First-principles data

We ran r²SCAN on Sc$_{2}$TiSnC (space group P4/mmm) and found that its interband ε2 (0.5 eV) is 16, its interband ε2 (0.75 eV) is 15, its interband ε2 (1 eV) is 13, its interband ε2 (1.25 eV) is 13, its interband ε2 (1.5 eV) is 12 and its interband ε2 (2 eV) is 17. We ran r²SCAN on the 119Sn Mössbauer spectrum of La3CoSn (space group P-1) and found that its isomer shift against CaSnO3 or SnO2 (Sn) is 1.83 mm/s, its quadrupole splitting (Sn) is -0.56 mm/s, its field gradient Vzz (Sn) is 6.10 ×10²¹ V/m² and its field gradient's asymmetry (Sn) is 0.84. When NaCr(SeO$_{4}$)$_{2}$ (space group C2/m) is calculated with HSE, the theoretical band gap is 4.6 eV. When potassium hexabromohafnate (space group Fm$\bar{3}$m) is calculated with r2SCAN+rVV10, the nearest neighbours (Hf–Br) is 2.60 Å and the nearest neighbours (K–Br) is 3.70 Å. We ran r²SCAN on RbBiO3 (space group R-3) and found that its volume is 18 Å³/atom. We ran r2SCAN+rVV10 on KSb$_{4}$F$_{13}$ (space group I4/m) and found that its electron effective mass is 1.70 m_e. We ran r²SCAN on Au$_{3}$In$_{2}$Sn (space group P2$_{1}$/m) and found that its volume is 23 Å³/atom. When Sr$_{2}$Ca$_{2}$Zn (space group I4/mmm) is calculated with r²SCAN, the plasma frequency is 3.51 eV, the rms Fermi velocity is 4.17 ×10⁵ m/s, the resistivity times mean free path is 18.3 ×10⁻¹⁶ Ω m², the lowest plasma frequency is 3.37 eV, the highest plasma frequency is 3.77 eV and the resistivity times mean free path along best axis is 16.7 ×10⁻¹⁶ Ω m². When Cl7 Cs3 Ir1 (space group P4/mbm, No. 127) is calculated with r2SCAN+rVV10, the magnetic moment is 0.0 μB/atom. We ran r²SCAN on LaYGaSn (space group Amm2) and found that its bulk modulus is 64 GPa. We ran r²SCAN on BaCaAg$_{2}$In$_{2}$ (space group P$\bar{3}$m1) and found that its elastic constant (C11) is 76.6 GPa, its elastic constant (C12) is 39.1 GPa, its elastic constant (C13) is 24.2 GPa, its elastic constant (C33) is 46.5 GPa, its elastic constant (C44) is 7.0 GPa and its elastic constant (C14) is -0.2 GPa. When La$_{3}$Pt$_{4}$P$_{4}$ (space group Immm) is calculated with r²SCAN, the interband ε2 (0.5 eV) is 34, the interband ε2 (0.75 eV) is 26, the interband ε2 (1 eV) is 27, the interband ε2 (1.25 eV) is 19, the interband ε2 (1.5 eV) is 17 and the interband ε2 (2 eV) is 13.